Computed values

## tetragonal AlTiN₂ [I4₁/amd, #141], sodium-on-titanium substitution, alloy with an ordered atomic arrangement
r2SCAN results
Bader charge on Na: 0.81 e
μ(Na): 0.0 μ_B
relaxation volume: 2.6 Å³
d_min(Na-N): 2.18 Å

## cubic molybdenum (Mo) [Im-3m, #229], sodium substitutional
r2SCAN results
Bader charge on Na: 0.71 e
μ(Na): 0.0 μ_B
relaxation volume: 1.2 Å³
d_min(Na-Mo): 2.78 Å

## densified glassy SiO₂ with a single Na interstitial, net charge +1, mean of the cells
r2SCAN results
remark: the glass is a bond-switching model
Bader net charge q_B of Na at the initial site of the migration path: 0.91 e
total magnetization at the starting point of the migration path: 0 μ_B
distance between Na and the closest neighboring atom in the initial configuration for migration: 2.40 Å
glass strain energy at the initial minimum of the migration path: 0.39 eV

## Na_i in a-SiCN:H ([H] = 21 at.%), net charge +1, mean of the cells
r2SCAN results
remark: the glass is a bond-switching model
Bader charge of Na at the highest-energy point of the migration path: 0.85 e
saddle-point net spin moment for migration: 0 μ_B
distance between Na and the closest neighboring atom in the activated state of migration: 1.89 Å
glass strain energy at the top of the migration barrier: 0.37 eV

## one Na atom on free-standing intact monolayer h-BN under 4% biaxial tension, as adsorbed
r2SCAN+rVV10 results
Bader charge of Na: 0.11 e
Hirshfeld-partitioned spin magnetization on Na: 0.83 μ_B
total magnetic moment: 1 μ_B
shortest Na–N interatomic distance: 3.58 Å
shortest Na–B interatomic distance: 3.87 Å

## Na-for-Ta substitution in amorphous Ta₄N₅, arithmetic mean over sites
r2SCAN results
remark: a learned potential made the glass
Bader charge of Na: 0.82 e
V_Bader(Na): 7.1 Å³
Na magmom: 0.0 μ_B
nearest-neighbour distance from Na: 2.19 Å

## single Na atom on unsupported 1H-phase WS₂ monolayer with one substitutional O at an upper-face S site, adsorbed from below
r2SCAN+rVV10 results
Bader charge of Na: 0.91 e
shortest Na–S interatomic distance: 2.75 Å

## cubic cadmium telluride (CdTe) [F-43m, #216], Na on Cd's site at the intrinsic stacking fault on (111), in the q = -1 charge state
r2SCAN results
QTAIM charge of Na in the site adjacent to the fault plane: 0.82 e
shortest interatomic distance from Na at the site adjacent to the fault plane (closest site): 2.955 Å
net atomic charge of Na from Bader analysis, far from the fault: 0.82 e
shortest bond length of Na in the bulk-like region away from the fault: 2.949 Å

## an extra Na atom in amorphous Al2O3, charge +1, mean over cells' lowest sites
r2SCAN results
remark: a learned potential made the glass
Bader charge of Na: 0.87 e
total magnetic moment: 0 μ_B

## an extra Na atom in amorphous SiO2, charge +1, mean over cells
r2SCAN results
remark: a learned potential made the glass
Bader charge of Na at the highest-energy point of the migration path: 0.94 e
saddle-point net spin moment for migration: 0 μ_B
distance between Na and the closest neighboring atom in the activated state of migration: 2.39 Å
glass strain energy at the top of the migration barrier: 0.39 eV

## an extra Na atom in amorphous CaMgSi2O6, charge 0, mean over cells
r2SCAN results
remark: a learned potential made the glass; charge or spin leaves the guest in some cells
Bader charge of Na at the highest-energy point of the migration path: 0.85 e
saddle-point net spin moment for migration: 1 μ_B
distance between Na and the closest neighboring atom in the activated state of migration: 2.14 Å
glass strain energy at the top of the migration barrier: 3.57 eV

## isolated Na adatom on free-standing 1H-phase monolayer MoS₂ with one S vacancy in the top surface, strained biaxially by +2% (tensile), at the site where it settles coming from above
r2SCAN+rVV10 results
Bader charge of Na: 0.89 e
Hirshfeld-partitioned spin magnetization on Na: 0.01 μ_B
total magnetic moment: 1 μ_B
shortest Na–Mo interatomic distance: 3.29 Å

## cubic gallium arsenide (GaAs) [F-43m, #216], interstitial Na at the intrinsic stacking fault on (111), in the q = +1 charge state
r2SCAN (VASP) results
QTAIM charge of Na at the energetically most favorable site in the fault: 0.8 e
closest sodium–gallium contact at the energetically preferred site inside the fault: 2.737 Å
net atomic charge of Na from Bader analysis, far from the fault: 0.8 e
minimum Na–Ga distance far from the fault plane: 2.642 Å

## hexagonal indium nitride (InN) [P6₃mc, #186], interstitial Na at the I1 stacking fault on (0001), in the q = +1 charge state
r2SCAN results
QTAIM charge of Na at the energetically most favorable site in the fault: 0.78 e
nearest-neighbour distance of Na at the lowest-energy site in the fault: 2.162 Å
net atomic charge of Na from Bader analysis, far from the fault: 0.80 e
shortest bond length of Na in the bulk-like region away from the fault: 2.282 Å

## an extra Na atom in organosilicate glass (SiCOH) with one methyl group to each Si, charge 0, mean over cells
r2SCAN results
remark: the glass is a bond-switching model
Bader net charge q_B of Na at the initial site of the migration path: 0.44 e
total magnetization at the starting point of the migration path: 1 μ_B
distance between Na and the closest neighboring atom in the initial configuration for migration: 2.46 Å
glass strain energy at the initial minimum of the migration path: 0.13 eV

## Na adatom on free-standing 1L 1H-MoSe₂ with a V_Mo + 3V_Se defect complex of adjacent sites, cut from the upper face, adsorbed from below
r2SCAN+rVV10 results
Bader charge of Na: 0.88 e
Hirshfeld-partitioned spin magnetization on Na: 0.01 μ_B
total magnetic moment: 1 μ_B
shortest Na–Se interatomic distance: 3.00 Å
shortest Na–Mo interatomic distance: 3.29 Å

## single Na atom on freestanding 1T-SnS₂ monolayer with one S vacancy in the top S layer, at the site where it settles coming from above
r2SCAN+rVV10 results
Bader charge of Na: 0.90 e
Hirshfeld-partitioned spin magnetization on Na: 0.01 μ_B
total magnetic moment: 1 μ_B
shortest Na–S interatomic distance: 2.80 Å

## an extra Na atom in amorphous Ga2O3, charge +1, mean over cells
r2SCAN results
remark: a learned potential made the glass
Bader charge of Na at the highest-energy point of the migration path: 0.86 e
saddle-point net spin moment for migration: 0 μ_B
distance between Na and the closest neighboring atom in the activated state of migration: 2.06 Å
glass strain energy at the top of the migration barrier: 1.85 eV

## Na on Ti's site in amorphous Ti42C17N41, mean over sites
r2SCAN results
remark: a learned potential made the glass
Bader charge of Na: 0.81 e
V_Bader(Na): 6.7 Å³
Na magmom: 0.0 μ_B
nearest-neighbour distance from Na: 2.16 Å

## an extra Na atom in amorphous TaC, relaxed from the largest voids, mean over sites
r2SCAN results
remark: a learned potential made the glass
q_Bader(Na) at the energy minimum: 0.77 e
Bader volume of Na at rest: 6.8 Å³
local magnetic moment of Na in the relaxed position: 0.0 μ_B
equilibrium distance between Na and the closest atom: 2.31 Å

## Na_i in amorphous InGaZnO₄, net charge +1, mean of the cells
r2SCAN results
remark: a learned potential made the glass
Bader net charge q_B of Na at the initial site of the migration path: 0.88 e
total magnetization at the starting point of the migration path: 0 μ_B
distance between Na and the closest neighboring atom in the initial configuration for migration: 2.24 Å
glass strain energy at the initial minimum of the migration path: 0.89 eV

## Na_i in amorphous Zr₂Al₂O₇, net charge +1, mean of the cells
r2SCAN results
remark: a learned potential made the glass
Bader charge of Na at the highest-energy point of the migration path: 0.84 e
saddle-point net spin moment for migration: 0 μ_B
distance between Na and the closest neighboring atom in the activated state of migration: 2.04 Å
glass strain energy at the top of the migration barrier: 2.07 eV

## InAs [F-43m], interstitial Na at the intrinsic stacking fault on (111), charge +1
r2SCAN (VASP) results
QTAIM charge of Na at the energetically most favorable site in the fault: 0.8 e
closest sodium–arsenic contact at the energetically preferred site inside the fault: 2.883 Å
net atomic charge of Na from Bader analysis, far from the fault: 0.8 e
minimum Na–As distance far from the fault plane: 2.720 Å

## an extra Na atom in amorphous ZrO2, charge +1, mean over cells
r2SCAN results
remark: a learned potential made the glass
Bader net charge q_B of Na at the initial site of the migration path: 0.87 e
total magnetization at the starting point of the migration path: 0 μ_B
distance between Na and the closest neighboring atom in the initial configuration for migration: 2.23 Å
glass strain energy at the initial minimum of the migration path: 0.47 eV

## single Na atom on freestanding 1T-PtS₂ monolayer with one S vacancy in the top S layer, adsorbed from below
r2SCAN+rVV10 results
Bader charge of Na: 0.90 e
Hirshfeld-partitioned spin magnetization on Na: 0.00 μ_B
total magnetic moment: 1 μ_B
shortest Na–S interatomic distance: 2.77 Å
shortest Na–Pt interatomic distance: 3.09 Å

## MoSi2 [I4/mmm], Na on Mo's site
r2SCAN results
Bader charge on Na: 0.75 e
μ(Na): 0.0 μ_B
relaxation volume: 7.1 Å³
d_min(Na-Si): 2.67 Å
d_min(Na-Mo): 3.20 Å

## Na_i in amorphous WN, largest-void insertion with ionic relaxation, mean of the per-site values
r2SCAN results
remark: a learned potential made the glass
q_Bader(Na) at the energy minimum: 0.83 e
Bader volume of Na at rest: 6.8 Å³
local magnetic moment of Na in the relaxed position: 0.0 μ_B
equilibrium distance between Na and the closest atom: 2.16 Å

## an extra Na atom in amorphous sp²-bonded BN, charge +1, mean over cells
r2SCAN results
remark: the glass is a bond-switching model
Bader net charge q_B of Na at the initial site of the migration path: 0.89 e
total magnetization at the starting point of the migration path: 0 μ_B
distance between Na and the closest neighboring atom in the initial configuration for migration: 2.38 Å
glass strain energy at the initial minimum of the migration path: -1.48 eV

## hexagonal cadmium sulfide (CdS) [P6₃mc, #186], interstitial Na at the I2 stacking fault on (0001), in the q = +1 charge state
r2SCAN results
QTAIM charge of Na at the energetically most favorable site in the fault: 0.82 e
nearest-neighbour distance of Na at the lowest-energy site in the fault: 2.572 Å
net atomic charge of Na from Bader analysis, far from the fault: 0.84 e
shortest bond length of Na in the bulk-like region away from the fault: 2.754 Å

## an extra Na atom in organosilicate glass (SiCOH) with two methyl groups to three Si, charge +1, mean over cells' lowest sites
r2SCAN results
remark: the glass is a bond-switching model
Bader charge of Na: 0.91 e
total magnetic moment: 0 μ_B

## ZnO [P63mc], Na on Zn's site at the prismatic stacking fault on (11-20), with a shift of 1/2[1-101], charge -1
r2SCAN results
QTAIM charge of Na in the site adjacent to the fault plane: 0.86 e
shortest interatomic distance from Na at the site adjacent to the fault plane (closest site): 2.157 Å
net atomic charge of Na from Bader analysis, far from the fault: 0.86 e
shortest bond length of Na in the bulk-like region away from the fault: 2.184 Å

## Na_i in amorphous Ta₇₅Si₂₅, largest-void insertion with ionic relaxation, mean of the per-site values
r2SCAN results
remark: a learned potential made the glass
net Bader charge on Na at the saddle point of the lowest-barrier jump: 0.70 e
V_Bader(Na) at the lowest-barrier saddle point: 6.7 Å³
magnetic moment of Na at the easiest hop's saddle: 0.0 μ_B
distance from Na to its nearest atom at the easiest hop's saddle: 2.52 Å